Calculations on SnSi2O6 (C222) with r2SCAN yield a calculated band gap of 3.9 eV.

Calculations on PtHfS2Te2 (Pm) ((001) biaxial strain, ε_∥ = +2%, ε_⊥ = 0) with r²SCAN+rVV10 (remark: doubtful: the gap is so narrow that the bands may be crossed or inverted) yield a calculated band gap of 0.1 eV.

With PBE+D3(BJ), we obtain for Bi3Te2Se (P-3m1) an enthalpy of formation of -0.2 eV atom⁻¹.

Calculations on Fe8GdTbB2 (P6/mmm) with PBE+U yield an a of 5.076 Å and a c of 7.041 Å.

Calculations on GaAlN2 (Cm) with PBE yield a mean atomic volume of 11 Å^3/atom.

With PBE, we obtain for a two-dimensional (2D) nanosheet of NbS2 an electronic density of states near the Fermi level (within about 0.2 eV) of 0.617 states/eV per atom.

Calculations on ZnMgO2 (I-42d) with PBEsol yield an a of 4.542 Å, a c of 9.192 Å, a crystallographic density D_x of 4.262 g cm⁻³, a mean nearest-neighbour (NN) spacing of 1.971 Å, a minimum first-shell coordination distance d_min of Zn of 1.981 Å and a distance from Zn to its farthest first-shell neighbor of 1.981 Å.

With GFN1-xTB (tight binding), we obtain for GaInP2 (P3m1) a mean atomic volume of 24 Å^3/atom.